Simulation summary

Task: estimate the GFN1-xTB (tight binding) result for a Sn dopant on a Si site (next to 1 C) in GeSi6C (space group Amm2) (1 out of 24).
Answer: N(E) within ~0.4 eV of EF 0.181 states/eV per atom

Task: estimate the DFT (PBEsol) result for a Se dopant on a S site (4-fold site) in BaCo2S3 (space group Cmcm) (1 out of 12) (remark: doubtful: it relaxed to a cell whose proportions differ from the given one's by over 8%).
Answer: N(E) within ~0.4 eV of EF 0.768 states/eV per atom, spin polarization ratio near the Fermi energy 2.92 %, total spin magnetic moment of the cell 7.823 Bohr magnetons and maximum spin magnetic moment on a single atom 0.854 Bohr magnetons